amorphous InGaZnO4 of low density (4.75 g/cm³), H atom (of a hydroxyl; nearest O at 0.998 and 1.73 Å; its O has Zn at 2.00 Å (which has 4 O), Zn at 2.01 Å (4 O), Zn at 2.06 Å (4 O)) at interstitial H (charge -1; as a hydroxyl; nearest metals Zn at 2.4 Å, Zn at 2.4 Å, Zn at 2.5 Å, Zn at 2.5 Å and Ga at 2.6 Å) by LAK on r2SCAN geometries (remark: such values missed their lab check, which had only other elements; a learned potential made the glass; it may ionize in a larger cell; metals trap two of the electrons, and in HSE06 such forms are almost never as stable as charge +1) -> C_Q(²H) 0.194 MHz, quadrupole asymmetry parameter η 0.04